A Si atom (bonded to 2 H, and to O of the surface) of intact adsorbed SiH2 on α-cristobalite SiO₂(101) surface with 2.4 OSi(CH3)3 and 2.4 OH groups per nm² (at a coverage of 0.61/nm²) was studied in r2SCAN+rVV10 (remark: one of several forms of this termination; at best metastable, as a reacted form is lower), where its bond length Si-H equals 1.51 Å, its bond length Si-O (to the surface) equals 2.00 Å and its height above the adsorbate-free surface's top heavy atom equals -1.9 Å. A Si atom (in SiH3; bonded to 3 H, and to Cl of the surface) of reacted Si2H6 (split into SiH3 (on Si) and ClH3Si (with Cl from the slab, with no bond to the surface)) on Cl/Si(111) (1 ML, one Cl on each top Si) (at a coverage of 0.87/nm²) was studied in r2SCAN+rVV10 (remark: other products may be lower), where its bond length Si-H equals 1.48 Å, its bond length Si-Cl (to the surface) equals 2.06 Å and its height above the adsorbate-free surface's top heavy atom equals 3.3 Å. Within r2SCAN+rVV10, a Si atom (in SiH2; bonded to 2 H, and to 2 Al of the surface) of the adsorbed product of the step SiH3* → SiH2* + H* (earlier: SiH4 dissociates at its bond to H) on adsorbate-free Al(111) (at a coverage of 0.91/nm²) (remark: the product may have lower forms) is found to have a bond length Si-H of 1.50 Å, a shortest bond length Si-Al (to the surface) of 2.46 Å, a longest bond length Si-Al (to the surface) of 2.47 Å and a height above the adsorbate-free surface's top heavy atom of 2.1 Å. Within r2SCAN+rVV10, a Si atom (in H8NSi3; bonded to 2 H and N, and to Cl of the surface) of reacted trisilylamine (split into ClH8NSi3 (with Cl from the slab, with no bond to the surface) and H (on Ge)) on Si₀.₅Ge₀.₅(100)-(2×1):Cl with one Cl per dimer atom (at a coverage of 0.82/nm²) (remark: one random arrangement of the alloy; other products may be lower) is found to have a bond length Si-H of 1.48 Å, a bond length Si-N of 1.71 Å, a bond length Si-Cl (to the surface) of 2.07 Å and a height above the adsorbate-free surface's top heavy atom of 3.9 Å.